Computed values

With MACE-MPA-0 (machine-learned potential), we obtain for Sn_Al (site 4 of 4) in monoclinic Al5Mn (space group P2_1/m) (1 in every 30 substituted) an energy of substitution of 0.64 eV.
Calculations on Sb_Ge (site 1 of 2) in tetragonal Co4HfGe6 (space group I-42m) (1 in every 18 substituted) with PBEsol yield an energy of substitution of 1.10 eV.
Calculations on Zr_Hf in cubic HfSb (space group P2_13) (1 in every 16 substituted) with PBEsol yield an energy of substitution of -0.36 eV.
Calculations on V substituting for Cr (4-fold site) in MgCr5Se8 (space group I-4m2) (1 in 10) with SOGGA yield an energy of substitution of -0.29 eV.
With rSCAN, we obtain for Sb_Cr (9-fold site) in orthorhombic Cr5B2P (space group Fmmm) (1 in every 20 substituted) (remark: doubtful: it includes the strain energy of another functional's geometry) an energy of substitution of 4.89 eV.
Calculations on Ni_Zn in cubic ZnY4Se3 (space group Pm-3m) (1 in every 4 substituted) with MACE-MPA-0 (machine-learned potential) yield an energy of substitution of 0.18 eV.
With r2SCAN, we obtain for In substituting for Zn (8-fold site) in Ir2AuZn3 (space group C2/m) (1 in 12) an energy of substitution of 0.66 eV.
Calculations on Sb substituting for Te (site 5 of 5) in MgHg4Te5 (space group Cm) (1 in 15) with r2SCAN (remark: doubtful) yield an energy of substitution of 1.20 eV.
Calculations on Au_In in InAs (1 in every 16 substituted) with SevenNet-0 (machine-learned potential) yield an energy of substitution of 0.48 eV.
With HSE06, we obtain for C_N in cubic antiperovskite Cu3PdN (1 in every 8 substituted) an energy of substitution of 0.69 eV.
Calculations on Fe substituting for V in Zr2VCN2 (space group P3m1) (1 in 4) with r2SCAN (remark: doubtful: it includes the strain energy of another functional's geometry) yield an energy of substitution of 1.94 eV.
With HSE06, we obtain for Se_P in monoclinic In5P2AsSb2 (space group Cm) (1 in every 6 substituted) (remark: doubtful) an energy of substitution of 0.14 eV.
Calculations on Pd_Au in orthorhombic AuNaGe (space group Imm2) (1 in every 8 substituted) with vdW-DF2 (remark: doubtful: it includes the strain energy of another functional's geometry) yield an energy of substitution of 0.12 eV.
Calculations on Rh_Ge in stannite CdCu2GeSe4 (space group I-42m) (1 in every 4 substituted) with optB88-vdW (remark: doubtful: it includes the strain energy of another functional's geometry) yield an energy of substitution of 1.34 eV.
With HSE06, we obtain for Rb_Sr (site 2 of 3) in trigonal FeMn2Sr3O9 (space group P3m1) (1 in every 9 substituted) (remark: doubtful: it includes the strain energy of another functional's geometry) an energy of substitution of 5.68 eV.
With HSE06, we obtain for K substituting for Ti in gamma-TiAl (space group P4/mmm) (1 in 16) an energy of substitution of 4.72 eV.